First-principles data

| Formula | Symmetry | Case | Theory | Remark | Result |
|---|---|---|---|---|---|
| hexagonal CuIr(11-20) | P-6m2 | slab thickness = 8.0 Å | PBE | doubtful: it includes the strain energy of another functional's geometry | E_surf 2.14 J/m^2 |
| tetragonal Ta2Be(101) | I4/mcm | slab thickness = 3.8 Å | PBEsol | - | vacuum work function 4.20 eV |
| trigonal AlScYN3(11-20) | P3m1 | slab thickness = 6.4 Å | PBEsol | - | E_vac − E_CBM 2.06 eV |
| trigonal Cd2MgTe3 | P3m1 | - | SevenNet-0 (machine-learned potential) | - | mean atomic volume 35.7 Å3/atom |
| monoclinic Al2NiCo(100) | P2_1 | slab thickness = 13.7 Å | PBEsol | - | ⟨dNN⟩ 2.373 angstrom; height difference between the highest and lowest nuclei in the film 12.15 angstrom; minimum distance between any two atoms 2.323 angstrom |
| monoclinic Ni3Pt | C2/m | - | MEAM (force field) | - | mean atomic volume 12.0 Å3/atom |
| monoclinic Al4Cu5Ir | C2/m | - | PBEsol | - | E_form -0.24 eV/atom |
| ZnSO4 | I-4 | (100) surface, 10.0 Å film | PBE | - | ⟨dNN⟩ 1.565 angstrom; height difference between the highest and lowest nuclei in the film 9.338 angstrom; minimum distance between any two atoms 1.438 angstrom |
| monoclinic GeSiO4(001) | P2_1 | slab thickness = 7.0 Å | PBEsol | - | E_vac − E_VBM 8.05 eV |
| monoclinic ZnCdMg2O4 | Pm | - | PBEsol | - | hole effective mass (harmonic mean over directions) 1.027 mₑ; Hill shear modulus 35.22 GPa; aggregate Young's modulus Y (VRH) 96.31 GPa; ν (Hill average) 0.367; polycrystalline longitudinal sound velocity 5.987 km s⁻¹; transverse sound velocity vt of the polycrystalline aggregate 2.743 km s⁻¹ |
| hexagonal WNbS2Se2 | P-6m2 | neutral Se-on-W antisite defect, periodic cell with 24 atoms | optB88-vdW | - | N(E) within ~0.4 eV of EF 0.517 states/eV per atom |
| NaBi | - | (110) film, about 14 Å thick ({100} on the underlying cubic axes), with Cd for the outermost Na | PBEsol | - | vacuum work function 4.26 eV |
| corundum V2O3(0001) | R-3c | slab thickness = 9.5 Å | CHGNet 0.3.0 (machine-learned potential) | - | E_surf 0.97 J/m^2 |
| orthorhombic CoScSi(010) | Pnma | slab thickness = 8.0 Å | MACE-MPA-0 (machine-learned potential) | - | E_surf 1.98 J/m^2 |
| tetragonal AlCuCoV | P4mm | - | PBE | - | net magnetic moment μ 0.13 μB per atom |
| 2H delafossite AlAuO2 | - | - | PBE | - | computed maximum bandgap in the neighbourhood of the Fermi energy 0.572 eV; computed E_LUMO − E_HOMO 0.572 eV |